Computed values

Formula & Symmetry & System & Functional & Remark & Result \\
\hline
RbYIn$_{2}$Cl$_{6}$ & No. 146 & Y$_\text{i}$ (q = 0) center, 30-atom cell, chemical potentials of the pure elements & AM05 & doubtful: it includes the strain energy of another functional's geometry & formation energy 0.37 eV \\
MnSnSe4 & C2/m & sheet, 1 layer & PBEsol+DMFT & - & calculated band gap 0.00 eV \\
Sc$_{2}$CoAs(110) & No. 38 & 7.8-Å-thick slab & r²SCAN & - & mean distance to the nearest neighbour 2.514 Å; distance between the film's outermost nuclei 6.729 Å; shortest distance between two atoms 2.366 Å \\
Pd$_{2}$NiTe$_{6}$ & No. 162 & - & r²SCAN & - & density of states within about 0.4 eV of the Fermi level 0.469 states/eV per atom \\
SrCa$_{2}$Mg$_{2}$Ga$_{2}$(11-20) & No. 166 & 4.8-Å-thick slab & HSE06 & doubtful: it includes the strain energy of another functional's geometry & surface energy 0.64 J/m2 \\
orthorhombic perovskite NaOsO$_{3}$(100) & - & 5.4-Å-thick slab & r²SCAN+rVV10 & doubtful: it includes the strain energy of another functional's geometry & surface energy 1.39 J/m2 \\
NiAl3 & Pnma & Cd substituting for Al (3-fold site), 1 in 24 & HSE06 & - & density of states within about 0.4 eV of the Fermi level 0.246 states/eV per atom \\
Ta$_{3}$In(110) & No. 123 & 12.1-Å-thick slab & LDA & - & work function 4.98 eV \\